DFT results

r²SCAN0 gives L12 TaRh3 a net magnetic moment μ of 0.00 μB/atom. r²SCAN+rVV10 gives Fr2LiAmCl6 [No. 225] a net magnetic moment μ of 0.60 μB/atom. r²SCAN+rVV10 gives Ba6RhO2 [No. 12] a net magnetic moment μ of 0.00 μB/atom. DFT (r2SCAN) gives Fe5Al4Si [No. 123] a net magnetic moment μ of 0.27 μB/atom. r²SCAN+rVV10 gives Ba5As3 [No. 193] a net magnetic moment μ of 0.00 μB/atom. DFT (r2SCAN) predicts that CaY2Ru [No. 123] has a net magnetic moment μ of 0.00 μB/atom. BEEF-vdW predicts that CeRu4P12 [Im-3] has a net magnetic moment μ of 0.00 μB/atom. DFT (r2SCAN) predicts that VFePd14 [No. 123] has a net magnetic moment μ of 0.28 μB/atom. r²SCAN+U+rVV10 predicts that FrMn(O2)Cl3 [Pcca] has a net magnetic moment μ of 0.00 μB/atom. DFT (r2SCAN) predicts that Ba6GaN [R-3] has a net magnetic moment μ of 0.00 μB/atom. r²SCAN+D4 gives zirconium trichloride (ZrCl3) [No. 193] (remark: in its own antiferromagnetic order) a net magnetic moment μ of 0.00 μB/atom. DFT (r2SCAN) predicts that La3NiPd [No. 12] has a net magnetic moment μ of 0.00 μB/atom. DFT (r2SCAN) gives La2AgO [No. 63] a net magnetic moment μ of 0.00 μB/atom. DFT (r2SCAN) gives Rb6RhF12 [P-1] a net magnetic moment μ of 0.11 μB/atom. r²SCAN+rVV10 gives Ba2PtAl [No. 160] a net magnetic moment μ of 0.00 μB/atom. r²SCAN+rVV10 gives BaRuB [No. 129] a net magnetic moment μ of 0.00 μB/atom. DFT (r2SCAN) predicts that MnFe2Al3 [Pmmm] has a net magnetic moment μ of 0.00 μB/atom. r²SCAN+U+rVV10 gives Rb2Fe2I7 [No. 8] a net magnetic moment μ of 0.00 μB/atom. r²SCAN+rVV10 gives Ba4PN [No. 10] a net magnetic moment μ of 0.00 μB/atom. DFT (r2SCAN) predicts that L21 Rh2NiSn has a net magnetic moment μ of 0.00 μB/atom. In experiments on Rh2NiSn (Fm-3m), the saturation moment per atom is 0.15 μB (L2_1 Heusler, 4.2 K, in 66 kOe field). r²SCAN+rVV10 gives Mg2ScI6 [No. 2] a net magnetic moment μ of 0.11 μB/atom. r²SCAN+rVV10 gives Ba2Zn2I [R-3m] a net magnetic moment μ of 0.00 μB/atom. DFT (r2SCAN) predicts that Ca2Al [I4/mmm] has a net magnetic moment μ of 0.00 μB/atom. r²SCAN+rVV10 predicts that La4P2Se [R-3m] has a net magnetic moment μ of 0.00 μB/atom. DFT (r2SCAN) predicts that Ba2SrAg [P4mm] has a net magnetic moment μ of 0.02 μB/atom. DFT (r2SCAN) gives BaLa2CoS5 [No. 140] a net magnetic moment μ of 0.00 μB/atom. DFT (r2SCAN) gives TlPuSbO6 [No. 8] a net magnetic moment μ of 0.22 μB/atom. B3LYP predicts that niobium (Nb) [No. 229] has a net magnetic moment μ of 0.00 μB/atom. HSE06+D3 predicts that cubic FeV2O4 (remark: D3 may have made this false) has a net magnetic moment μ of 0.00 μB/atom. In the lab, it shows a saturation moment per atom of 0.151 μB (spinel, 4 K). r²SCAN+U predicts that K2CuZnF6 [P4/mbm] has a net magnetic moment μ of 0.10 μB/atom. r²SCAN+U gives CoRhTaO6 [P42nm] a net magnetic moment μ of 0.11 μB/atom. r²SCAN+rVV10 gives RbTlOsCl6 [C2] a net magnetic moment μ of 0.00 μB/atom.